interstitial In in the amorphous film of an a-Ti₀.₅₀(Si,Ge)0.50/Si₀.₅Ge₀.₅ contact (site 2, 6 Ge and 1 Si neighbors, sample 11) by PET-MAD (a learned potential, unrelaxed) => bulk-to-site segregation energy -0.544 eV
chemisorbed oxygen on Ag(111) with +3.6% lattice strain by the mean of r2SCAN and BEEF-vdW => adsorption energy E_ads of O at 1/4 monolayer -0.541 eV, differential O chemisorption energy (1/4 → 1/2 ML) 0.383 eV, differential O adsorption energy from 1/2 to 1 ML 1.46 eV, change in work function at a coverage of 1/4 monolayer 1.12 eV, perpendicular O vibrational frequency at 1/4 ML 319 cm^-1, energy change on swapping the surface and subsurface layers under oxygen 0.00 eV per atom
oxygen adsorbed on a single atomic layer of vanadium on tungsten (110) subjected to +1% strain by r2SCAN (our DFT code, free layers: 2, layers: 4) => adsorption energy E_ads of O at 1/4 monolayer -5.69 eV, change in work function at a coverage of 1/4 monolayer -0.11 eV
Si atom hopping along the Si(III)–O–Si(IV) linkage at the interface between Si(110) and SiO₂ (structure D, +2.0% strain, crossing 3 with a 125° Si–O–Si angle) by PET-MAD (a learned potential) => energy difference for the hop (final minus initial) 0.536 eV, migration energy 1.35 eV
chemisorbed oxygen on Ir(111) with +1% lattice strain by HSE06 (our DFT code, free layers: 2, k points: 12, layers: 4) => adsorption energy E_ads of O at 1/4 monolayer -1.74 eV, change in work function at a coverage of 1/4 monolayer 0.22 eV
Cl-doped W Σ13(510) grain boundary (configuration 2, interstitial site 1) by PET-MAD (a learned potential) => segregation energy per point defect -4.66 eV, GB expansion eGB 0.575 Å
O₂ on 3/4 ML O/Os(0001) under +2% lattice strain by PET-MAD (a learned potential) => E_act (O₂ diss.) 0.00 eV, energy of dissociative adsorption of O₂ -5.02 eV
S migration along the O–Si⁴⁺–O path in a-SiO₂ containing an oxygen vacancy under +1.0% strain (around site 105, Si–O–Si angles 144° and 167°) by PET-MAD (a learned potential) => formation energy referenced to the atom in crystalline Si 1.82 eV, energy difference for the hop (final minus initial) -0.709 eV
Σ3(112) grain boundary of molybdenum with solute N in interstice 1 by r2SCAN => segregation energy per point defect -1.68 eV, γGB -1.56 J/m2, GB expansion eGB 0.513 Å, area-specific resistance 1.063 fΩ m²
chemisorbed oxygen on Mo(110) dosed at 250 K with 1000 L of O₂ by kinetic Monte Carlo on PET-MAD (a learned potential) => atomic oxygen coverage Θ 0.81 ML
oxygen on Co(0001) at +7% strain by BEEF-vdW (Quantum ESPRESSO) => adsorption energy E_ads of O at 1/4 monolayer -2.87 eV, differential O chemisorption energy (1/4 → 1/2 ML) -2.20 eV, differential O adsorption energy from 1/2 to 1 ML -1.39 eV, change in work function at a coverage of 1/4 monolayer 0.44 eV
Σ3(112) GB in Mo with interstitial O at site 1 in a 2× supercell by PET-MAD (a learned potential) => segregation energy per point defect -1.88 eV, γGB -0.648 J/m2, GB expansion eGB 0.269 Å
O–Si⁴⁺–O migration pathway of carbon around site 31 at the interface between Si(001) and SiO₂ (model A, Si–O–Si angles of 161° and 148°) by HSE06 (CP2K, on a learned potential's structure) => energy difference for the hop (final minus initial) -1.02 eV, migration energy 1.69 eV
oxidative addition of the H₃Si–PH₂ bond to Al(CH₃) by ωB97M-V (PySCF, def2-TZVPD) => binding energy of the pre-reaction complex 9.54 kJ/mol, energy barrier of the insertion reaction 61.99 kJ/mol, energy of reaction -131.10 kJ/mol
P for Si in plane 4 (site 1, with 4 Si as neighbours) at a contact of amorphous Co0.50Si0.50 on Si, sample 3 by HSE06 + spin-orbit coupling => bulk-to-site segregation energy -0.878 eV, electron Schottky barrier shift ΔφBn -0.981 eV
oxidative addition of the H₃Si–SnH₃ bond to AlF by CCSD(T) (PySCF, jul-cc-pV(D+d)Z) => energy barrier of the insertion reaction 124.63 kJ/mol, energy of reaction -47.87 kJ/mol